First-principles data

Within r2SCAN, Ba2IrGa3 (space group P63/mmc) is found to have a shortest Ga–Ga bond length of 2.62 Å, a minimum iridium–gallium bond distance d_min of 2.64 Å and a minimum barium–gallium bond distance d_min of 3.28 Å. Y2MoRu3 (space group R-3m) was studied in r2SCAN, where its average volume of yttrium atoms by Bader partitioning equals 14.5 Å3, its average volume of molybdenum atoms by Bader partitioning equals 17.3 Å3 and its average volume of ruthenium atoms by Bader partitioning equals 20.9 Å3. ScNi2Cu (space group P4/mmm) was studied in r2SCAN, where its absorption cross section per particle volume (C_abs/V) for a small sphere immersed in water, 400 to 700 nm equals 11 μm²/μm³ and its absorption cross section per particle volume (C_abs/V) for a small sphere immersed in water, 700 to 1350 nm equals 2.1 μm²/μm³. Within r2SCAN, dysprosium ruthenate (space group Fd-3m) is found to have an electric field gradient Vzz at Ru of -15.6 ×10²¹ V/m², a Ru quadrupolar asymmetry parameter ηQ of 0.04, an absolute value of the nuclear quadrupole coupling constant of ruthenium of 174 MHz and a highest NQR transition frequency for Ru of 52.1 MHz. Cu10ZnFe4Sn5S20 (space group I-42m) was studied in HSE06, where its computed band gap in the presence of spin-orbit coupling equals 1.44 eV. Within r2SCAN, Ag1 Ba1 In2 Zn1 (space group Imm2) is found to have an atomic volume of 26 A^3/atom. Au2 Mn1 Pd1 (space group P4/mmm) was studied in r2SCAN, where its electronic density of states N(EF) with SO coupling equals 0.28 per eV per atom. Within r2SCAN, Co2 Hf2 In1 (space group Immm) is found to have a worst-axis ρ0λ of 23.3 ×10⁻¹⁶ Ω m² and a spin polarisation of the current of 38 %. Ca3Pd2Sn7 (space group Cmmm) was studied in r2SCAN, where its worst-axis ρ0λ equals 36.4 ×10⁻¹⁶ Ω m². Ga3 Ir1 (space group P4₂/mnm) was studied in r2SCAN, where its effective mass of electrons equals 0.51 m0. Within r2SCAN, La2Ir4Ga3Al (space group P-4m2) is found to have a DOS at EF of 0.40 per eV per atom. Within r2SCAN, AgGe2O2(AsO4) (space group C2/c) is found to have a Pugh ratio (K/G) of 2.36, a longitudinal speed of sound of 4.42 km/s, a S-wave velocity VS of 2.30 km/s, a mean acoustic wave velocity of 2.57 km/s, a Debye temp. of 323 K and an amorphous limit of the lattice thermal conductivity of 0.89 W m⁻¹ K⁻¹.